Calculated properties

formula, system, theory, remark, isotropic HFCC of ²⁹Si [MHz], axial component b of the ²⁹Si hyperfine tensor (A∥ = a + 2b) [MHz]
Si, "substitutional B dopant adjacent to interstitial C (B(Si)–C(i)), charge 0, spin 1/2, about C2v symmetry, nucleus: Si with 4 Si at 2.34 to 2.36 Å, 6.57 Å from the atom with the most spin, mean of 4 alike", HSE06, "rough, as it's sensitive to the k-mesh; the isotropic part lacks core polarization", -5.45, -0.42